Simulation summary

formula  system  theory  remark  binding energy (positive if bound) relative to interstitial F 3.5 Å into the orthorhombic Hf0.5Zr0.5O2 (Fermi level at the VBM of orthorhombic Hf0.5Zr0.5O2) [eV]  binding energy (positive if bound) relative to interstitial F 3.5 Å into the orthorhombic Hf0.5Zr0.5O2 (Fermi level at mid-gap of orthorhombic Hf0.5Zr0.5O2) [eV]
V_O–F complex near the o-Hf0.5Zr0.5O2(100)/a-SiO2 interface  in o-Hf0.5Zr0.5O2, 0.7 Å away from interface 1  HSE  one site in one model; a lower state of another sort isn't counted; not checked against measurements  2.87  2.87